With r²SCAN, we obtain for orthorhombic Pt₄SnSb₃ in #25 a Vzz(Sn) of 7.37 ×10²¹ V/m² and an EFG asymmetry parameter η at the Sn site of 0.07.

With r2SCAN+rVV10, we obtain for monoclinic MnVS₄ in #10 a formation energy from the elements of -0.9 eV/atom.

With r²SCAN, we obtain for orthorhombic Er₂Ni₂Ga in #71 a Vzz(Ni) of 5.65 ×10²¹ V/m², an EFG asymmetry parameter η at the Ni site of 0.09, a modulus of the nickel nuclear quadrupole coupling e²Qq/h of 22.2 MHz, a position of the highest-frequency peak in the nickel NQR spectrum of 11.1 MHz, a Vzz(Ga) of 5.60 ×10²¹ V/m² and an EFG asymmetry parameter η at the Ga site of 0.75.

Calculations on HfMnGe in I4/mmm with r²SCAN yield a Mn–Ge nearest-neighbor distance of 2.62 Å and a Hf–Ge nearest-neighbor distance of 2.75 Å.

With r²SCAN, we obtain for tetragonal Pd₅GaBi in #123 a formation energy from the elements of -0.4 eV/atom.

With r²SCAN, we obtain for orthorhombic V₁₂IrGe₃ in #47 an average Bader charge of V of 0.55 e, an average Bader charge of Ir of -2.40 e and an average Bader charge of Ge of -1.40 e.

Calculations on Mg3Pd2Au2 in C2/m with r²SCAN yield an unscreened Drude plasma frequency ħω_p of 6.68 eV, a minimum unscreened plasma energy over polarizations of 6.59 eV, a LSPR quality factor −ε′/ε″ (λ = 633 nm) of 1.1, a total solar absorptance of an opaque surface of 27 %, a luminous transmittance T_lum for a 10 nm thin film of 38 % and a hyperbolic bandwidth of 0.00 eV.

Calculations on CdSeCl in P2/m with r2SCAN+rVV10 yield a me* of 0.46 m0.

Calculations on orthorhombic CuAu₄Al in #65 with r²SCAN yield an average Bader charge of Cu of 0.37 e, an average Bader charge of Au of -0.60 e and an average Bader charge of Al of 2.03 e.

Calculations on orthorhombic Hf₃Mn₂Al₆ in #59 with r²SCAN yield a magnitude of the Hf spin magnetic moment with spin-orbit coupling of 0.15 Bohr magnetons and a magnitude of the Mn spin magnetic moment with spin-orbit coupling of 2.97 Bohr magnetons.

With r²SCAN, we obtain for tetragonal CeMg₂Si₂ in #123 a Ce 5d PDOS at EF (states/eV/Ce atom) of 0.30, a Ce 4f PDOS at EF (states/eV/Ce atom) of 1.79 and a Si 3p PDOS at EF (states/eV/Si atom) of 0.14.

With r2SCAN+rVV10, we obtain for Ca5Bi3 in P63/mcm a number of electrons in occupied 6s states per Bi atom of 1.8, an occupied Bi 6s band center relative to the Fermi level of -11.18 eV, a number of electrons in occupied 6p states per Bi atom of 4.9 and an occupied Bi 6p band center relative to the Fermi level of -2.65 eV.

With r2SCAN+U, we obtain for rhombohedral K₃PuCl₆ in #148 an E above hull of 27 meV per atom and a ρ_calc of 2.72 g/cm3.

With r²SCAN, we obtain for MgPtZn in Cmcm an interband ε2 at 3 eV of 7.2 and an interband ε2 at 5 eV of 5.2.

Calculations on Y4Mg3In in R-3m with r²SCAN yield a volume per atom of 27 A^3/atom.

With r²SCAN, we obtain for orthorhombic CaAg₆In₆ in #71 a ρλ figure of merit along the worst transport axis of 18.3 ×10⁻¹⁶ Ω m².

Calculations on monoclinic Ba₂EuUO₆ in #14 with r²SCAN yield a ρλ figure of merit along the worst transport axis of 410 ×10⁻¹⁶ Ω m² and a spin polarization P of the electric current of 100 %.

Calculations on monoclinic Ra₂AcTaO₆ in #12 with r²SCAN yield a hole eff. mass (2° from bc-plane normal) of 1.1 m0, a hole effective mass at 2° from the c axis of 2.2 m0 and a hole effective mass along b of 3.1 m0.

With r²SCAN, we obtain for pyrochlore Bi₂Rh₂O₇ a Vzz(Bi) of -6.53 ×10²¹ V/m², an EFG asymmetry parameter η at the Bi site of 0.00, a modulus of the bismuth nuclear quadrupole coupling e²Qq/h of 66.6 MHz, a position of the highest-frequency peak in the bismuth NQR spectrum of 11.1 MHz, a Vzz(Rh) of -6.88 ×10²¹ V/m² and an EFG asymmetry parameter η at the Rh site of 0.00.

Calculations on cubic MnCoRuGe in #216 with HSE yield a computed band gap of 0.0 eV.

With r²SCAN, we obtain for monoclinic Sr₃Pt₃In in #12 a number of electrons in occupied 5d states per Pt atom of 9.4, an occupied Pt 5d band center relative to the Fermi level of -2.81 eV, a number of electrons in occupied 5s states per In atom of 1.5, an occupied In 5s band center relative to the Fermi level of -5.64 eV, a number of electrons in occupied 5p states per In atom of 2.2 and an occupied In 5p band center relative to the Fermi level of -3.08 eV.

With HSE, we obtain for tetragonal CsKNa₂Te₂ in #99 a computed minimum direct energy gap of 2.80 eV, a computed band gap with SOC of 2.47 eV and a computed Eg^dir (with SOC) of 2.54 eV.

With r2SCAN+U, we obtain for Cu2FeCrO4 in P-3m1 a Vzz(Cr) of 2.14 ×10²¹ V/m², an EFG asymmetry parameter η at the Cr site of 0.00, a modulus of the chromium nuclear quadrupole coupling e²Qq/h of 7.78 MHz and a position of the highest-frequency peak in the chromium NQR spectrum of 3.89 MHz.

With HSE, we obtain for SrRuO4F in C2/m a computed minimum direct energy gap of 1.70 eV.

With r2SCAN+U, we obtain for tetragonal Mn(VO)₂(PO₄)₂·4H₂O in #87 an E above hull of 0.0 meV per atom and a ρ_calc of 2.82 g/cm3.

Calculations on tetragonal VPd₅P in #123 with r²SCAN yield a local magnetic moment on V of 2.01 Bohr magnetons.

Calculations on rhombohedral TlPb₂InBr₆ in #146 with r2SCAN+rVV10 yield a Vzz(Tl) of 3.90 ×10²¹ V/m², an EFG asymmetry parameter η at the Tl site of 0.00, a Vzz(In) of 0.20 ×10²¹ V/m², an EFG asymmetry parameter η at the In site of 0.00, a modulus of the indium nuclear quadrupole coupling e²Qq/h of 3.82 MHz and a position of the highest-frequency peak in the indium NQR spectrum of 0.636 MHz.

Calculations on Sr2ScO3F in P4/nmm with r²SCAN yield a splitting of the top two valence bands of 0.00 eV.

Calculations on CsPm(SeO4)2 in P-3 with r2SCAN shifted to the HSE06 gap (remark: 4f levels left out) yield a photon energy hν at the 1 per micron onset of direct absorption of 6.65 eV, a computed energy difference ΔE (absorption onset minus band gap) of 0.45 eV, a photon energy hν at the 10 per micron onset of direct absorption of 7.37 eV, a direct absorption coefficient at 589 nm of 0.00 per μm and a photovoltaic efficiency limit of a 0.5 μm film from direct optical transitions of 0.0 %.

With r²SCAN, we obtain for tetragonal BaPdPtGe₂ in #119 a modulus of the palladium nuclear quadrupole coupling e²Qq/h of 66.1 MHz, a position of the highest-frequency peak in the palladium NQR spectrum of 19.8 MHz, a Vzz(Ge) of 6.66 ×10²¹ V/m², an EFG asymmetry parameter η at the Ge site of 0.23, a modulus of the germanium nuclear quadrupole coupling e²Qq/h of 31.6 MHz and a position of the highest-frequency peak in the germanium NQR spectrum of 5.24 MHz.

With r²SCAN, we obtain for monoclinic SrMg₃Al₂ in #12 a ρλ figure of merit along the worst transport axis of 32.7 ×10⁻¹⁶ Ω m².

Calculations on tetragonal HfAu₈ in #139 with r²SCAN yield a Hf–Au nearest-neighbor distance of 2.89 Å and a nearest-neighbour Au–Au distance of 2.90 Å.